First-principles data

We ran HSE06 on a pair made of Zr-site Ti and Zr-site Y in monoclinic ZrO2 (charge 0, spin 1/2, about C1 symmetry, nucleus: Y with 7 O at 2.16 to 2.47 Å, part of the defect, 4.61 Å from the atom with the most spin) (remark: a lower, rearranged state exists; the isotropic part lacks core polarization) and found that its yttrium-89 principal hyperfine coupling closest to zero is -3.56 MHz, its intermediate-magnitude principal value of the ⁸⁹Y hyperfine tensor is -3.59 MHz and its largest-magnitude principal component of A(⁸⁹Y) is -6.83 MHz.